Simulation summary

wurtzite InN (P63mc), +0.75% biaxial strain in the (0001) plane
functional: GFN1-xTB (tight binding)
lowest optical phonon at the zone centre (negative if imaginary): 67.60 cm⁻¹

GaVS4 (Pnc2)
functional: PET-OMAD-S (machine-learned potential)
lowest optical phonon at the zone centre (negative if imaginary): 42.76 cm⁻¹

Pt2Pd2Co5 (C2/m)
functional: EAM (force field)
lowest optical phonon at the zone centre (negative if imaginary): 88.44 cm⁻¹

Co5AgCu (I4mm)
functional: PET-OMat-S (machine-learned potential)
lowest optical phonon at the zone centre (negative if imaginary): 74.82 cm⁻¹

NiPtIn3 (P2/m)
functional: PET-OMat-S (machine-learned potential)
lowest optical phonon at the zone centre (negative if imaginary): 56.22 cm⁻¹

BaSrHgSi (F-43m)
functional: PET-OMAD-S (machine-learned potential)
lowest optical phonon at the zone centre (negative if imaginary): 54.45 cm⁻¹

La2TaN3O (Immm)
functional: DFT-PBEsol
lowest optical phonon at the zone centre (negative if imaginary): -293.5 cm⁻¹

Hg4SSe2Te (I-42m)
functional: PET-MAD-S 1.6 (machine-learned potential)
lowest optical phonon at the zone centre (negative if imaginary): 20.54 cm⁻¹

Hf4Mo (R-3m)
functional: PET-OMat-S (machine-learned potential)
lowest optical phonon at the zone centre (negative if imaginary): 68.67 cm⁻¹

Lu6O6SeS2 (P-31m)
functional: MACE-MPA-0 (machine-learned potential)
lowest optical phonon at the zone centre (negative if imaginary): 86.16 cm⁻¹

Ti2Au2AlTl (P-4m2)
functional: DFT (LDA)
lowest optical phonon at the zone centre (negative if imaginary): 79.64 cm⁻¹

Pb4ZnSeTe4 (I4/mmm)
functional: DFT-PBEsol
lowest optical phonon at the zone centre (negative if imaginary): -115.6 cm⁻¹
onset of strong absorption (10 per μm): 1.133 eV
reflectance at 589 nm: 66.62 %
refractive index at 589 nm: 4.814
extinction coefficient at 589 nm: 4.888
refractive index at 193 nm: 1.322

Zn2SiO4 (I4/mmm)
functional: MACE-MPA-0 (machine-learned potential)
lowest optical phonon at the zone centre (negative if imaginary): -177.9 cm⁻¹

FeCo2Ni (P4/mmm)
functional: MACE-MPA-0 (machine-learned potential)
lowest optical phonon at the zone centre (negative if imaginary): 153.3 cm⁻¹

LuCuO2 (P63/mmc)
functional: MACE-MPA-0 (machine-learned potential)
lowest optical phonon at the zone centre (negative if imaginary): 32.37 cm⁻¹

VZnBi (I4/mmm)
functional: PET-MAD-S 1.6 (machine-learned potential)
lowest optical phonon at the zone centre (negative if imaginary): 39.05 cm⁻¹

Nb4Mn4Ni4Tl3Ga (P-43m)
functional: DFT-r2SCAN
remark: not the ground state; doubtful
lowest optical phonon at the zone centre (negative if imaginary): -72.51 cm⁻¹

Mg2Zn4SeTe5 (P3m1)
functional: DFT-PBEsol
lowest optical phonon at the zone centre (negative if imaginary): 22.31 cm⁻¹

Ge4SnSTe2Se2 (C2/m)
functional: SevenNet-0 (machine-learned potential)
lowest optical phonon at the zone centre (negative if imaginary): -101.5 cm⁻¹

ScNbO4 (Cmmm)
functional: DFT-PBEsol
lowest optical phonon at the zone centre (negative if imaginary): -113.1 cm⁻¹
mean electronic relative permittivity: 5.827
long-wavelength refractive index (mean over directions): 2.414

V5In4 (I4/mmm)
functional: PET-OMat-S (machine-learned potential)
lowest optical phonon at the zone centre (negative if imaginary): 76.94 cm⁻¹

Ga5Al2P5Sb2 (R3m)
functional: MACE-MPA-0 (machine-learned potential)
lowest optical phonon at the zone centre (negative if imaginary): 33.40 cm⁻¹

Zr3Ni3Al2Ga (Amm2)
functional: MACE-MPA-0 (machine-learned potential)
lowest optical phonon at the zone centre (negative if imaginary): 118.3 cm⁻¹

CeZnMg (P63/mmc)
functional: SevenNet-l3i5 (machine-learned potential)
lowest optical phonon at the zone centre (negative if imaginary): 71.05 cm⁻¹

Nb3WO6 (R3)
functional: PET-OMAD-S (machine-learned potential)
lowest optical phonon at the zone centre (negative if imaginary): 174.1 cm⁻¹

ZrTi5AlP2 (Amm2)
functional: PET-OMAD-S (machine-learned potential)
lowest optical phonon at the zone centre (negative if imaginary): 64.03 cm⁻¹

C14H30Cl2N4O8 (P1), under 1 GPa pressure
functional: PET-MAD-S 1.6+D3(BJ) (machine-learned potential)
lowest optical phonon at the zone centre (negative if imaginary): 33.67 cm⁻¹

Zr2MnFeIr2Al2 (P-4m2)
functional: rVV10
lowest optical phonon at the zone centre (negative if imaginary): 103.8 cm⁻¹

Co7Pd (P-6m2)
functional: MACE-MPA-0 (machine-learned potential)
lowest optical phonon at the zone centre (negative if imaginary): 98.32 cm⁻¹

UO3 (P6/mmm)
functional: rVV10
lowest optical phonon at the zone centre (negative if imaginary): -270.5 cm⁻¹
onset of strong absorption (10 per μm): 1.546 eV
reflectance at 589 nm: 41.09 %
refractive index at 589 nm: 4.123
extinction coefficient at 589 nm: 1.322
refractive index at 193 nm: 1.234

K2AgF3 (P-3m1)
functional: WC
lowest optical phonon at the zone centre (negative if imaginary): 78.64 cm⁻¹

Co3PtPdNi7 (Fmmm)
functional: EAM (force field)
lowest optical phonon at the zone centre (negative if imaginary): 74.22 cm⁻¹